First-principles data

Sn2Si2Ge (Cm) / DFT-PBEsol / highest zone-centre vibration of the computed cell 440.7 cm⁻¹ / energy of mixing from Sn2Si3 and Sn2Ge3 in the C2/m structure 4.896 meV/atom
CsLaTe2 (R3m), +2.4% uniaxial strain along [11-20] / MACE-MPA-0+D3(BJ) (machine-learned potential) / energy relative to the unstrained cell 2.769 meV/atom / uniaxial stress, positive in tension 0.878 GPa